Computed values

[r2SCAN] BaCd2Pb3S6 [C2/m]: heat of formation = -1.0 eV/atom
[HSE06] RbCsO [F-43m]: D_calc = 4.534 g/cm³, nearest-neighbor distance averaged over all atoms = 3.032 Å, lattice parameter a = 7.002 Å, average distance from the Cs site to its 4 nearest neighbors = 3.032 Å
[BEEF-vdW] monoclinic Pb2Sn2HgTe5 [Cm, No. 8]: V/N = 36 Å^3/atom
[HSE06] monoclinic BaSr2CaSe4 [P2/m, No. 10]: computed min. direct gap = 2.942 eV
[PET-OMat-S (machine-learned potential)] hexagonal ScIn2GaO6 [P-6m2, No. 187]: B_0 = 158 GPa
[rVV10] trigonal TiPt2Se3Te3 [P3m1, No. 156], on the lattice of HfPt2Se3Te3: density of electronic states g(E) within roughly 0.2 eV on either side of the Fermi level = 0.357 states/eV per atom
[HSE06] monoclinic Ga2AlSbAs2 [Cm, No. 8]: electron effective mass m* = 0.08 m_0
[MACE-MPA-0 (machine-learned potential)] Sn2Ge7Si [P1]: heat of formation = 0.0 eV/atom